First-principles data

## monoclinic HfO2, Sr-on-Hf substitution adjacent to a Ba-on-Hf substitution (Sr_Hf–Ba_Hf), lowest-energy configuration for each charge state
DD-r2SCAN results
remark: not checked against measurements
relaxation volume in charge state -2 with the Fermi level at the valence band maximum: 31.1 Å3
trace of the relaxation volume tensor for q = -2, EF at the CBM: 28.6 Å3
change in formation energy per unit tensile biaxial strain in the (001) plane for charge state -2 with the Fermi level at the valence band maximum: -597 meV/%
∂E_form/∂ε for [100] uniaxial loading with free lateral relaxation, tensile strain positive, charge -2, Fermi energy at the VBM: -322 meV/%